Computed values

Calculations on a Zn atom (neighbours O at 1.90, 1.90 and 1.96 Å; nearest metal Zn at 2.95 Å; 2.38 Å from the defect) at an O vacancy (charge +2; the missing O was bonded to 2 In and 1 Zn; nearest metals In at 2.1 Å, Zn at 2.4 Å, In at 3.0 Å, Zn at 3.0 Å and In at 3.2 Å) in amorphous ternary oxide containing indium and zinc in a mole ratio of 2 to 1 with r2SCAN ΔSCF (remark: not checked against measurements; a learned potential made the glass; includes a lasting rearrangement of the glass; without the cell's charged background, about 0.2 eV higher per unit of positive charge) yield a Zn 2p core-level binding energy shift relative to the Zn average in the defect-free film of 0.58 eV.

Calculations on a metal with a share of the trapped electrons at an O vacancy holding one H (charge -1; with two electrons trapped on metals) in amorphous InGaZnO4 with r2SCAN ΔSCF (remark: not checked against measurements; a learned potential made the glass; without the cell's charged background, about 0.2 eV higher per unit of positive charge; some sites may ionize in a larger cell; some sites include a lasting rearrangement of the glass; most sites are probably less stable than at charge +1) yield a Zn 2p binding energy minus its mean value in the defect-free film (averaged over 27 Zn sites) of -0.07 eV, a minimum Zn 2p core-level shift (CLS) across 27 Zn sites, referenced to the mean Zn binding energy in the defect-free film of -0.54 eV, a Zn 2p core-level shift (CLS) from the mean Zn 2p BE of the defect-free film, maximum across the 27 sites that are Zn of 0.53 eV, a ΔBE(Zn 2p) vs. the defect-free film's Zn mean, avg. of the 5 sites bonded to 2 O + 1 H of 0.23 eV, a Zn 2p core-level shift (CLS) averaged over the 15 sites with 3 O as bonded neighbours and referenced to the mean Zn binding energy in the defect-free film of -0.15 eV and a Zn 2p core-level shift (CLS) averaged over the 5 sites with 4 O as bonded neighbours and referenced to the mean Zn binding energy in the defect-free film of -0.29 eV.

Calculations on a Zn atom (with a share of the trapped electrons; neighbours O at 1.99, 2.03 and 2.15 Å; nearest metal Zn at 2.41 Å; 2.61 Å from the defect) at interstitial H (charge -1; as a hydroxyl; nearest metals Zn at 2.6 Å, Zn at 2.6 Å, Zn at 2.6 Å, Ga at 2.6 Å and Zn at 2.8 Å) in amorphous In-Ga-Zn-O (In:Ga:Zn = 1:3:6) with HSE06 ΔSCF on r2SCAN geometries (remark: not checked against measurements; a learned potential made the glass; it may ionize in a larger cell; metals trap two of the electrons, and in HSE06 such forms are almost never as stable as charge +1; includes a lasting rearrangement of the glass; without the cell's charged background, about 0.2 eV higher per unit of positive charge) yield a Zn 2p core-level binding energy shift relative to the Zn average in the defect-free film of -0.06 eV.

Calculations on a Zn atom (with a share of the trapped electrons; neighbours O at 1.97, 2.01 and 2.49 Å; nearest metal Ga at 2.58 Å; 1.67 Å from the defect) at an O vacancy with one H 2.2 Å away (charge -1; as H on metal; the missing O was bonded to 2 Ga and 1 Zn; the metals nearest to the vacant site are Ga at 1.6 Å, Zn at 1.7 Å, Ga at 2.7 Å, Zn at 3.1 Å and Zn at 3.2 Å) in amorphous In-Ga-Zn-O (In:Ga:Zn = 1:1:2) with LAK ΔSCF on r2SCAN geometries (remark: not checked against measurements; a learned potential made the glass; metals trap two of the electrons, and in HSE06 such forms are almost never as stable as charge +1; includes a lasting rearrangement of the glass; without the cell's charged background, about 0.2 eV higher per unit of positive charge) yield a Zn 2p core-level binding energy shift relative to the Zn average in the defect-free film of 0.06 eV.

Calculations on a Zn atom (neighbours O at 1.92, 2.00 and 2.06 Å; H at 1.59 Å; nearest metal Ga at 2.83 Å; 1.59 Å from the defect) at an O vacancy holding two H (charge 0; as two H on metals; the missing O was bonded to 2 Ga and 1 Zn; nearest metals Ga at 1.8 Å, Ga at 1.9 Å, Zn at 2.4 Å, Zn at 2.6 Å and Ga at 3.4 Å) in amorphous ternary oxide containing gallium and zinc in a mole ratio of 1 to 1 with r2SCAN ΔSCF (remark: not checked against measurements; a learned potential made the glass; includes a lasting rearrangement of the glass) yield a Zn 2p core-level binding energy shift relative to the Zn average in the defect-free film of 0.49 eV.

With PBEsol ΔSCF on r2SCAN geometries, we obtain for the complex formed by interstitial H and interstitial H (H<sub>i</sub>–H<sub>i</sub>) in sphalerite (ZnS) (charge 0, atom: Zn with 4 S at 2.32 to 2.34 Å, 4.4 Å from the defect) (remark: such values missed their lab check, which had only other elements) a Zn 2p core-level shift relative to the perfect crystal of -0.03 eV.

With r2SCAN ΔSCF, we obtain for a Zn atom (with a share of the trapped electrons; neighbours O at 2.00, 2.18 and 2.30 Å; nearest metal Zn at 2.44 Å; 2.8 Å from the defect) at an O vacancy holding one H (charge -1; as H on metal; the missing O was bonded to 1 Ga and 3 Zn; nearest metals Ga at 1.8 Å, Zn at 2.1 Å, Zn at 2.2 Å, Zn at 2.8 Å and Zn at 3.2 Å) in amorphous ternary oxide containing gallium and zinc in a mole ratio of 1 to 2 (remark: not checked against measurements; a learned potential made the glass; metals trap two of the electrons, and in HSE06 such forms are almost never as stable as charge +1; without the cell's charged background, about 0.2 eV higher per unit of positive charge) a Zn 2p core-level binding energy shift relative to the Zn average in the defect-free film of 0.33 eV.

With HSE06 ΔSCF on r2SCAN geometries, we obtain for a Zn atom (neighbours O at 1.90, 1.90 and 1.94 Å; H at 1.84 Å; nearest metal Ga at 2.92 Å; 1.84 Å from the defect) at an O vacancy holding two H (charge +2; as one H on metal and a hydroxyl; the missing O was bonded to 1 In and 2 Zn; nearest metals Zn at 1.9 Å, Zn at 2.0 Å, In at 2.1 Å, In at 3.3 Å and Ga at 3.4 Å) in amorphous In-Ga-Zn oxide (In:Ga:Zn = 3:1:2) (remark: not checked against measurements; a learned potential made the glass; without the cell's charged background, about 0.2 eV higher per unit of positive charge) a Zn 2p core-level binding energy shift relative to the Zn average in the defect-free film of 0.45 eV.

Calculations on a Zn atom (neighbours O at 1.98, 2.00 and 2.00 Å; H at 1.65 Å; nearest metal In at 2.94 Å; 1.65 Å from the defect) at interstitial H (charge -1; as H on metal; nearest metals Zn at 1.7 Å, Ga at 2.0 Å, Zn at 2.0 Å, Ga at 3.1 Å and Zn at 3.2 Å) in amorphous In-Ga-Zn-O (In:Ga:Zn = 2:1:2) with r2SCAN ΔSCF (remark: not checked against measurements; a learned potential made the glass; usually not the lowest form at this charge; without the cell's charged background, about 0.2 eV higher per unit of positive charge) yield a Zn 2p core-level binding energy shift relative to the Zn average in the defect-free film of 0.18 eV.

Calculations on a Zn atom (neighbours O at 1.94, 1.96 and 2.03 Å; H at 1.70 Å; nearest metal Zn at 3.00 Å; 1.7 Å from the defect) at an O vacancy holding one H (charge -1; as H on metal; the missing O was bonded to 2 In and 2 Zn; nearest metals Zn at 1.8 Å, In at 2.3 Å, In at 2.4 Å, Zn at 2.7 Å and Zn at 3.6 Å) in amorphous In-Zn oxide (In:Zn = 1:5) with HSE06 ΔSCF on r2SCAN geometries (remark: not checked against measurements; a learned potential made the glass; it may ionize in a larger cell; metals trap two of the electrons, and in HSE06 such forms are almost never as stable as charge +1; without the cell's charged background, about 0.2 eV higher per unit of positive charge) yield a Zn 2p core-level binding energy shift relative to the Zn average in the defect-free film of 0.18 eV.

With HSE06 ΔSCF on r2SCAN geometries, we obtain for a Zn atom (neighbours O at 1.91, 2.01 and 2.05 Å; H at 1.64 Å; nearest metal Ga at 3.00 Å; 1.64 Å from the defect) at an O vacancy with one H 2.1 Å away (charge -1; as H on metal; the missing O was bonded to 1 In, 1 Ga and 1 Zn; the metals nearest to the vacant site are Zn at 1.5 Å, Ga at 1.6 Å, In at 2.4 Å, Ga at 3.1 Å and Zn at 3.3 Å) in amorphous In-Ga-Zn-O (In:Ga:Zn = 1:3:2) (remark: not checked against measurements; a learned potential made the glass; the structure isn't a minimum in HSE06; metals trap two of the electrons, and in HSE06 such forms are almost never as stable as charge +1; without the cell's charged background, about 0.2 eV higher per unit of positive charge) a Zn 2p core-level binding energy shift relative to the Zn average in the defect-free film of -0.32 eV.

Calculations on a Zn atom (neighbours O at 1.89, 1.92, 1.97 and 2.03 Å; nearest metal Zn at 2.81 Å) in amorphous ternary oxide containing gallium and zinc in a mole ratio of 1 to 5 (defect-free, quenched sample 3) with r2SCAN ΔSCF (remark: not checked against measurements; a learned potential made the glass) yield a Zn 2p core-level binding energy shift relative to the Zn average in the defect-free film of -0.69 eV.